{"compound": "Na3Ge3TaSi2O14", "space_group": "No. 1", "method": "r²SCAN", "depth of the hole polaron level [eV]": 2.55, "self-trapping energy of the hole polaron [eV]": 1.05}
{"compound": "Ni3Al5S", "space_group": "No. 166", "method": "r²SCAN", "theoretical E_gap [eV]": 0.0}
{"compound": "Ba2P7Br", "space_group": "No. 11", "method": "r²SCAN", "formation enthalpy [eV per atom]": -0.9}
{"compound": "CsSc2OTe2", "space_group": "P4/mmm", "method": "PBEsol", "crystal density [g/cc]": 5.15, "formation energy ΔEcp relative to the most competing phases [meV per atom]": -4, "electronic density of states at the Fermi level N(EF) [per eV per atom]": 0.42}
{"compound": "NaCaYMgCo3Si3", "space_group": "No. 129", "method": "r2SCAN+rVV10", "formation enthalpy [eV per atom]": -0.5}
{"compound": "Au2InBi2", "space_group": "No. 194", "method": "r2SCAN+rVV10", "total magnetic moment per atom [μB per atom]": 0.0}
{"compound": "Mg2Zr5O12", "space_group": "No. 2", "method": "r²SCAN", "crystal density [g/cc]": 5.26, "formation energy ΔEcp relative to the most competing phases [meV per atom]": 33, "atomization energy per atom [eV per atom]": 7.02}
{"compound": "Ti4NbC4N", "space_group": "No. 87", "method": "r²SCAN", "formation enthalpy [eV per atom]": -1.1}
{"compound": "RbLiO(001) slab", "space_group": "No. 11", "method": "r²SCAN", "semilocal electron affinity χ = E_vac − EC [eV]": -0.47, "ionization potential (semilocal DFT) [eV]": 1.91}
{"compound": "ScInO2", "space_group": "No. 166", "method": "r²SCAN", "crystal density [g/cc]": 5.57, "formation energy ΔEcp relative to the most competing phases [meV per atom]": 95, "atomization energy per atom [eV per atom]": 5.73, "electronic density of states at the Fermi level N(EF) [per eV per atom]": 0.05}
{"compound": "Bi16AuZr15O56", "space_group": "P1", "method": "r²SCAN", "atomic volume [A^3/atom]": 15}
{"compound": "WTc4CoIr2", "space_group": "No. 38", "method": "r²SCAN", "crystal density [g/cc]": 15.13, "formation energy ΔEcp relative to the most competing phases [meV per atom]": 101, "atomization energy per atom [eV per atom]": 6.62, "electronic density of states at the Fermi level N(EF) [per eV per atom]": 0.73}